[r2SCAN] Er3CuSnS7 (P63): powder d_eff = 4.73 pm/V, maximum second-order NLO coefficient d for co-polarized fundamental and SH waves = 5.69 pm/V, Miller's ratio = 0.020 pm/V
[r2SCAN] Ga8As7P (F-43m): average self-force constant of Ga = 155 N/m, average self-force constant of As = 184 N/m, average self-force constant of P = 179 N/m